Computed values

| formula | space group | system | theory | remark | result |
|---|---|---|---|---|---|
| CsCl-type RuSi | Pm-3m | -1.5% biaxial strain in the (110) plane | PET-MAD-S 1.6 (machine-learned potential) | - | strain energy Es 7.949 meV/atom; mean biaxial stress (tension positive) -7.107 GPa |
| monoclinic HfPtS₄ | P2/m | -1% (100) biaxial strain | PBE+D3(BJ) | - | strain energy Es 2.004 meV/atom; mean biaxial stress (tension positive) -1.511 GPa |
| monoclinic Ge₂SiN₄ | P2₁/m | +2% (001) biaxial strain | MACE-MPA-0 (machine-learned potential) | - | strain energy Es 9.810 meV/atom; mean biaxial stress (tension positive) 6.368 GPa |
| monoclinic LaBrCl₂ | Pm | -3% strain applied along the [100] axis | DFT (PBEsol) | - | strain energy Es 2.676 meV/atom; uniaxial stress (+ tensile, − compressive) -1.052 GPa |
| monoclinic Mo₄Se₃S₅ | Cm | -3.6% (100) biaxial strain, out-of-plane dimension fixed | PET-OMat-S+D3(BJ) (machine-learned potential) | - | strain energy Es 39.00 meV/atom; mean biaxial stress (tension positive) -10.20 GPa |
| rhombohedral Hf₃Nb₂N₅ | R3̄m | +1% [11̄00] uniaxial strain, lateral dimensions fixed | PET-OMat-S (machine-learned potential) | - | strain energy Es 1.511 meV/atom; uniaxial stress (+ tensile, − compressive) 4.113 GPa |
| NaCsGeCl6 | F-43m | +1.6% biaxial strain in the (110) plane, other dimensions held | CHGNet 0.3.0 (machine-learned potential) | - | strain energy Es 0.648 meV/atom; mean biaxial stress (tension positive) 0.507 GPa |
| monoclinic SnGeSb₄Te₈ | Cm | -1.5% (100) biaxial strain | PBE+D3(BJ) | - | strain energy Es 3.198 meV/atom; mean biaxial stress (tension positive) -1.115 GPa |
| orthorhombic SnGeSi₄ | Imm2 | +1.5% (001) biaxial strain, out-of-plane dimension fixed | DFT (PBEsol) | - | strain energy Es 5.360 meV/atom; mean biaxial stress (tension positive) 2.518 GPa |
| monoclinic SiGe | Cm | +3% [100] uniaxial strain, lateral dimensions fixed | DFT (PBEsol) | doubtful | strain energy Es 10.68 meV/atom |
| InGaSe₂ | - | two-dimensional crystal, +1.6% uniaxial strain along the shortest lattice vector | PET-MAD-S 1.6 (machine-learned potential) | - | strain energy Es 1.527 meV/atom; in-plane uniaxial stress (+ tensile, − compressive) 0.914 N/m |
| HfSnSe₂Te₂ | - | two-dimensional crystal, biaxial strain ε∥ = +3% | DFT (PBE) | doubtful | strain energy Es 12.80 meV/atom |
| rock salt MgSe | - | +0.75% strain applied along the [110] axis | r2SCAN meta-GGA | - | strain energy Es 0.405 meV/atom; uniaxial stress (+ tensile, − compressive) 0.840 GPa |
| rhombohedral CuInSe₂ | R3m | -0.75% (101̄0) biaxial strain | MACE-MPA-0 (machine-learned potential) | - | strain energy Es 0.680 meV/atom; mean biaxial stress (tension positive) -0.580 GPa |
| monoclinic ZrSi₂N₄ | Pm | +2% [100] uniaxial strain, lateral dimensions fixed | DFT (PBE) | - | strain energy Es 2.715 meV/atom; uniaxial stress (+ tensile, − compressive) 3.662 GPa |
| rhombohedral PbSnS₂ | R3̄m | +1.5% (112̄0) biaxial strain, out-of-plane dimension fixed | DFT-LDA | - | strain energy Es 4.904 meV/atom; mean biaxial stress (tension positive) 2.134 GPa |
| La2TaAsO8 | Cm | -3% biaxial strain in the (001) plane, other dimensions held | CHGNet 0.3.0 (machine-learned potential) | - | strain energy Es 21.41 meV/atom; mean biaxial stress (tension positive) -9.097 GPa |
| MgZnO2 | P3m1 | +3% uniaxial strain along [0001] | vdW-DF-C09 | - | strain energy Es 2.851 meV/atom; uniaxial stress (+ tensile, − compressive) 2.919 GPa |
| orthorhombic InGaP₂ | Pmn2₁ | -2.25% (001) biaxial strain | GFN1-xTB (tight binding) | - | strain energy Es 7.756 meV/atom; mean biaxial stress (tension positive) -2.357 GPa |
| SnPt₃S₂Se₆ | - | two-dimensional crystal, -1.6% uniaxial strain along the shortest lattice vector | PET-OMat-S (machine-learned potential) | - | strain energy Es 2.007 meV/atom; in-plane uniaxial stress (+ tensile, − compressive) -1.026 N/m |
| RbMnSb | P4/nmm | +3% biaxial strain in the (001) plane, other dimensions held | SevenNet-0 (machine-learned potential) | - | strain energy Es 9.764 meV/atom; mean biaxial stress (tension positive) 1.395 GPa |
| ScInAl2N4 | P3m1 | -2.25% biaxial strain in the (11-20) plane | PET-MAD-S 1.6 (machine-learned potential) | - | strain energy Es 11.67 meV/atom; mean biaxial stress (tension positive) -6.474 GPa |
| monoclinic BaSrTi₂O₆ | Pm | -0.8% (100) biaxial strain | PET-OMAD-S (machine-learned potential) | - | strain energy Es 1.047 meV/atom; mean biaxial stress (tension positive) -1.653 GPa |
| Nb2WVO8 | C2/m | +0.8% biaxial strain in the (100) plane | MACE-MPA-0 (machine-learned potential) | not the ground state; doubtful: it relaxed to a cell whose proportions differ from the given one's by over 8% | strain energy Es 0.867 meV/atom; mean biaxial stress (tension positive) 1.447 GPa |